{"formula": "NH2NH(ads) → NH2N(ads) + H(ads) on the Ir(100) surface", "xc": "harmonic transition-state theory on optB88-vdW//rev-vdW-DF2", "remark": "the same calculation in rev-vdW-DF2 missed its lab check on barriers", "log10(k1/s⁻¹), forward step, T = 200 °C": 4.4, "log10(k1/s⁻¹), forward step, T = 300 °C": 6.1, "log10(k1/s⁻¹), forward step, T = 400 °C": 7.4, "lg(k_rev/s⁻¹) at 300 °C, site-normalised, unit coverages": 2.6}
{"formula": "surface step Ni(CH2CHCH)(ads) → Ni(ads) + CH2CHCH(ads) on Ni2Al3(10-11) with Al termination", "xc": "harmonic transition-state theory on r2SCAN+rVV10//rev-vdW-DF2", "remark": "the same calculation in rev-vdW-DF2 missed its lab check on barriers", "log10(k1/s⁻¹), forward step, T = 200 °C": 6.5, "log10(k1/s⁻¹), forward step, T = 300 °C": 7.6, "log10(k1/s⁻¹), forward step, T = 400 °C": 8.4, "lg(k_rev/s⁻¹) at 300 °C, site-normalised, unit coverages": 10.4}
{"formula": "N2H4* → NH2NH* + H* on Rh(111) with 2.5 Me-amd per nm²", "case": "1.57 nm² cell, Me-amd: N,N'-dimethylacetamidinate", "xc": "harmonic transition-state theory on optB88-vdW//rev-vdW-DF2", "remark": "the same calculation in rev-vdW-DF2 missed its lab check on clean surfaces' barriers", "log10(k1/s⁻¹), forward step, T = 200 °C": 5.6, "log10(k1/s⁻¹), forward step, T = 300 °C": 6.8, "log10(k1/s⁻¹), forward step, T = 400 °C": 7.7, "lg(k_rev/s⁻¹) at 300 °C, site-normalised, unit coverages": 4.0}
{"formula": "the reaction Hf(NH3)F3* → Hf(NH2)F3* + H* on Hf/N-terminated HfN(100)", "xc": "harmonic transition-state theory on r2SCAN+rVV10//rev-vdW-DF2", "remark": "the same calculation in rev-vdW-DF2 missed its lab check on barriers; the barrier may be too low, as DFT didn't follow the whole path", "log10(k1/s⁻¹), forward step, T = 200 °C": 12.8, "log10(k1/s⁻¹), forward step, T = 300 °C": 12.7, "log10(k1/s⁻¹), forward step, T = 400 °C": 12.6, "lg(k_rev/s⁻¹) at 300 °C, site-normalised, unit coverages": -2.7}
{"formula": "the reaction MoH2Cp2* → MoH2(cyclo[CCHCHCHCH])(Cp)* + H* on Mo(110) precovered with 6.8 O per nm²", "case": "1.75 nm² cell", "xc": "harmonic transition-state theory on RPBE//rev-vdW-DF2", "remark": "an adsorbate's ring lies on the surface, and has nearly left its metal; may be too fast, as any rise to the separated fragments isn't counted", "log10(k1/s⁻¹), forward step, T = 200 °C": 0.3, "log10(k1/s⁻¹), forward step, T = 300 °C": 2.5, "log10(k1/s⁻¹), forward step, T = 400 °C": 4.2}
{"formula": "CHCHC(C)CHCH* → CHCHCCHCH* + C* on an Si-terminated (210) surface of HfSi, with the axis convention b < c < a", "xc": "harmonic transition-state theory on r2SCAN+rVV10//rev-vdW-DF2", "remark": "the same calculation in rev-vdW-DF2 missed its lab check on barriers; the surface itself rearranges", "log10(k1/s⁻¹), forward step, T = 200 °C": 3.5, "log10(k1/s⁻¹), forward step, T = 300 °C": 5.2, "log10(k1/s⁻¹), forward step, T = 400 °C": 6.4, "lg(k_rev/s⁻¹) at 300 °C, site-normalised, unit coverages": 6.6}
{"formula": "the reaction Co(CH2CHCH2)(CO)3* + O* → Co(CH2CHCH2)(CO)2* + CO2* on Co(0001)", "xc": "harmonic transition-state theory on rev-vdW-DF2", "remark": "this method missed its lab check on barriers; a ligand is bound by another atom than usual; the saddle is only one stage's, and another may be higher; DFT didn't follow the whole path", "log10 of the forward rate coefficient in s⁻¹ per surface site at 200 °C, for unit coverages of the reactants": -2.7, "log10 of the forward rate coefficient in s⁻¹ per surface site at 300 °C, for unit coverages of the reactants": -0.1, "log10 of the forward rate coefficient in s⁻¹ per surface site at 400 °C, for unit coverages of the reactants": 1.8}
{"formula": "SiH2Cl2(a) → SiH2Cl(a) + Cl(a) on Si-terminated NiSi2(111) predosed to a coverage of 15.6 Ni atoms/nm²", "case": "1.15 nm² of surface per periodic cell", "xc": "harmonic transition-state theory on rev-vdW-DF2", "remark": "this method missed its lab check on clean surfaces' barriers; an adsorbed state may be short-lived; it may split as it lands", "log10(k1/s⁻¹), forward step, T = 200 °C": 10.2, "log10(k1/s⁻¹), forward step, T = 300 °C": 10.6, "log10(k1/s⁻¹), forward step, T = 400 °C": 10.9}
{"formula": "the reaction SiBrCl2* → SiCl2* + Br* on Mo/Si-terminated tetragonal MoSi2(110)", "xc": "harmonic transition-state theory on RPBE//rev-vdW-DF2", "log10(k1/s⁻¹), forward step, T = 200 °C": 13.0, "log10(k1/s⁻¹), forward step, T = 300 °C": 13.1, "log10(k1/s⁻¹), forward step, T = 400 °C": 13.1, "lg(k_rev/s⁻¹) at 300 °C, site-normalised, unit coverages": 10.6}
{"formula": "reaction Ti(CH3CH(CH3)O)3(CH3C(CH3)O)* → Ti(CH3CH(CH3)O)3* + CH3C(CH3)O* on Si/Ti-terminated Ti5Si3(0001)", "xc": "harmonic transition-state theory on r2SCAN+rVV10//rev-vdW-DF2", "remark": "the same calculation in rev-vdW-DF2 missed its lab check on barriers; run without spin, with rev-vdW-DF2's change with spin added; the program warned about an electronic state", "log10(k1/s⁻¹), forward step, T = 200 °C": 10.7, "log10(k1/s⁻¹), forward step, T = 300 °C": 11.3, "log10(k1/s⁻¹), forward step, T = 400 °C": 11.6, "lg(k_rev/s⁻¹) at 300 °C, site-normalised, unit coverages": -5.4}
{"formula": "the reaction SiH3CH3* → CH3* + SiH3* on Ni/Si-terminated NiSi(111) precovered with 1.7 CH2CHCH2 per nm²", "case": "1.16 nm² cell", "xc": "harmonic transition-state theory on r2SCAN+rVV10//rev-vdW-DF2", "remark": "the same calculation in rev-vdW-DF2 missed its lab check on clean surfaces' barriers", "log10(k1/s⁻¹), forward step, T = 200 °C": 3.3, "log10(k1/s⁻¹), forward step, T = 300 °C": 4.4, "log10(k1/s⁻¹), forward step, T = 400 °C": 5.3, "lg(k_rev/s⁻¹) at 300 °C, site-normalised, unit coverages": -6.9, "log10 of the reactive sticking coefficient at 300 °C, neglecting site blocking by the layer": -7.1}
{"formula": "SiHCl3* → SiHCl2* + Cl* on a CoSi(100) slab (Co/Si-terminated) with a preadsorbed Cl coverage of 8.5 nm⁻²", "case": "1.17 nm² of surface per periodic cell", "xc": "harmonic transition-state theory on optB88-vdW//rev-vdW-DF2", "remark": "the same calculation in rev-vdW-DF2 missed its lab check on clean surfaces' barriers; the surface itself rearranges; the saddle has no imaginary mode on a rigid slab; the layer rearranges into a higher form than its reference, and a lower one may exist", "log10(k1/s⁻¹), forward step, T = 200 °C": -21.9, "log10(k1/s⁻¹), forward step, T = 300 °C": -16.2, "log10(k1/s⁻¹), forward step, T = 400 °C": -12.2}
{"formula": "dissociation of adsorbed HCHO into HCO* and H* on Si-terminated Mo5Si3(110)", "xc": "harmonic transition-state theory on optB88-vdW//rev-vdW-DF2", "remark": "the same calculation in rev-vdW-DF2 missed its lab check on barriers", "log10(k1/s⁻¹), forward step, T = 200 °C": 4.3, "log10(k1/s⁻¹), forward step, T = 300 °C": 6.0, "log10(k1/s⁻¹), forward step, T = 400 °C": 7.1, "lg(k_rev/s⁻¹) at 300 °C, site-normalised, unit coverages": 6.8, "log10 of the reactive uptake coefficient per gas-surface collision at T = 300 °C": 0.0}
{"formula": "bond scission of adsorbed Al(C2H5)F2 that gives AlF2* and C2H5* on the Al-terminated (100) surface of NiAl", "xc": "harmonic transition-state theory on rev-vdW-DF2", "remark": "this method missed its lab check on barriers", "log10(k1/s⁻¹), forward step, T = 200 °C": 7.2, "log10(k1/s⁻¹), forward step, T = 300 °C": 8.1, "log10(k1/s⁻¹), forward step, T = 400 °C": 8.8, "lg(k_rev/s⁻¹) at 300 °C, site-normalised, unit coverages": 8.0, "log10 of the reactive uptake coefficient per gas-surface collision at T = 300 °C": 0.0}
{"formula": "the reaction Ti(cyclo[CCHCHCHCH])(N(CH3)2)3* → Ti(N(CH3)2)3* + cyclo[CCHCHCHCH]* on Si-terminated TiSi(210) (axes b < c < a)", "xc": "harmonic transition-state theory on rev-vdW-DF2", "remark": "this method missed its lab check on barriers; an adsorbate's ring lies on the surface, and has nearly left its metal", "log10(k1/s⁻¹), forward step, T = 200 °C": 1.9, "log10(k1/s⁻¹), forward step, T = 300 °C": 3.7, "log10(k1/s⁻¹), forward step, T = 400 °C": 4.9}
{"formula": "surface reaction Si3H8* → SiH3SiHSiH3* + H* over IrSi(011), Si-terminated, axes b < a < c, with a preadsorbed F density of 5.1 per nm²", "case": "1.57 nm² of surface per periodic cell", "xc": "harmonic transition-state theory on RPBE//rev-vdW-DF2", "remark": "an adsorbed state may be short-lived; it may split as it lands; the saddle is mainly another motion than the bond's breaking; the reactant is unbound in this method, so this means little", "log10(k1/s⁻¹), forward step, T = 200 °C": 10.9, "log10(k1/s⁻¹), forward step, T = 300 °C": 11.2, "log10(k1/s⁻¹), forward step, T = 400 °C": 11.4}
{"formula": "reaction Sc(MeCp)3* → Sc(cyclo[C(CH2)CHCHCHCH])(MeCp)2* + H* on Al/Sc-terminated Al3Sc(111) precovered with 3.4 C2H5 per nm²", "case": "2.03 nm² of surface per periodic cell", "xc": "harmonic transition-state theory on RPBE//rev-vdW-DF2", "remark": "the surface itself rearranges; the layer rearranges into a higher form than its reference, and a lower one may exist; may be too fast, as any rise to the separated fragments isn't counted; the reactant is unbound in this method, so this means little", "log10(k1/s⁻¹), forward step, T = 200 °C": -1.0, "log10(k1/s⁻¹), forward step, T = 300 °C": 1.3, "log10(k1/s⁻¹), forward step, T = 400 °C": 2.9}
{"formula": "H2(ads) → 2 H(ads) on Ru(0001) with 6.9 preadsorbed Cl atoms per nm²", "case": "1.02 nm² of surface per periodic cell", "xc": "harmonic transition-state theory on rev-vdW-DF2", "remark": "this method missed its lab check on clean surfaces' barriers", "log10(k1/s⁻¹), forward step, T = 200 °C": 9.4, "log10(k1/s⁻¹), forward step, T = 300 °C": 9.5, "log10(k1/s⁻¹), forward step, T = 400 °C": 9.5, "lg(k_rev/s⁻¹) at 300 °C, site-normalised, unit coverages": 8.7}
{"formula": "the reaction RuF5* → RuF4* + F* on Al-terminated RuAl(100) precovered with 11.2 F per nm²", "case": "1.07 nm² cell", "xc": "harmonic transition-state theory on r2SCAN+rVV10//rev-vdW-DF2", "remark": "the same calculation in rev-vdW-DF2 missed its lab check on clean surfaces' barriers; the surface itself rearranges; the layer rearranges into a higher form than its reference, and a lower one may exist", "log10(k1/s⁻¹), forward step, T = 200 °C": 6.8, "log10(k1/s⁻¹), forward step, T = 300 °C": 7.9, "log10(k1/s⁻¹), forward step, T = 400 °C": 8.7, "lg(k_rev/s⁻¹) at 300 °C, site-normalised, unit coverages": -4.0}
{"formula": "ethylcyclopentadienyl elimination from surface-bound Al(CH3CH(CH2)CH3)2(EtCp) to Al(CH3CH(CH2)CH3)2* + EtCp* on the Al/Ir-terminated (110) surface of IrAl", "xc": "harmonic transition-state theory on optB88-vdW//rev-vdW-DF2", "remark": "the same calculation in rev-vdW-DF2 missed its lab check on barriers; an adsorbate's ring lies on the surface, and has nearly left its metal; no saddle was found on the path", "log10(k1/s⁻¹), forward step, T = 200 °C": 10.6, "log10(k1/s⁻¹), forward step, T = 300 °C": 11.4, "log10(k1/s⁻¹), forward step, T = 400 °C": 11.9}
{"formula": "NbI5(a) → NbI4(a) + I(a) on Si-terminated NbSi2(10-12) predosed to a coverage of 7.8 Cl atoms/nm²", "case": "1.53 nm² of surface per periodic cell", "xc": "harmonic transition-state theory on optB88-vdW//rev-vdW-DF2", "remark": "the same calculation in rev-vdW-DF2 missed its lab check on clean surfaces' barriers; the surface itself rearranges; the layer rearranges into a lower form than its reference; an adsorbed state may be short-lived; it may split as it lands; the layer has a lower arrangement that the search missed; counts from the reactant's rearranged layer; the top may be too high, as its layer is in a higher form than the reactant's; no saddle, as the path falls straight to the products; may be too fast, as any rise to the separated fragments isn't counted", "log10(k1/s⁻¹), forward step, T = 200 °C": 11.6, "log10(k1/s⁻¹), forward step, T = 300 °C": 11.8, "log10(k1/s⁻¹), forward step, T = 400 °C": 11.9}
{"formula": "reaction Cu(hfac)(vtms)* → Cu(vtms)* + hfac* on Al/Cu-terminated θ-CuAl2(101)", "case": "hfac: hexafluoroacetylacetonate, vtms: vinyltrimethylsilane, SiC5H12", "xc": "harmonic transition-state theory on rev-vdW-DF2", "remark": "this method missed its lab check on barriers", "log10(k1/s⁻¹), forward step, T = 200 °C": 11.9, "log10(k1/s⁻¹), forward step, T = 300 °C": 12.0, "log10(k1/s⁻¹), forward step, T = 400 °C": 12.1, "log10 of the reactive uptake coefficient per gas-surface collision at T = 300 °C": 0.0}
{"formula": "SiH2Cl2(a) → SiHCl2(a) + H(a) on Si-terminated Mo3Si(110) predosed to a coverage of 14.8 F atoms/nm²", "case": "1.35 nm² of surface per periodic cell", "xc": "harmonic transition-state theory on r2SCAN+rVV10//rev-vdW-DF2", "remark": "the same calculation in rev-vdW-DF2 missed its lab check on clean surfaces' barriers; the surface itself rearranges; the layer rearranges into a lower form than its reference; it may split as it lands; the layer has a lower arrangement that the search missed; counts from the reactant's rearranged layer; may include a further rebuilding of the surface", "log10(k1/s⁻¹), forward step, T = 200 °C": -2.3, "log10(k1/s⁻¹), forward step, T = 300 °C": 0.1, "log10(k1/s⁻¹), forward step, T = 400 °C": 1.8}
{"formula": "the reaction CH3CCCHCCHCH* → CHCHCCHC* + CH3C* on Co/Si-terminated CoSi2(110)", "xc": "harmonic transition-state theory on rev-vdW-DF2", "remark": "this method missed its lab check on barriers", "log10(k1/s⁻¹), forward step, T = 200 °C": 0.9, "log10(k1/s⁻¹), forward step, T = 300 °C": 2.8, "log10(k1/s⁻¹), forward step, T = 400 °C": 4.2, "lg(k_rev/s⁻¹) at 300 °C, site-normalised, unit coverages": 3.1}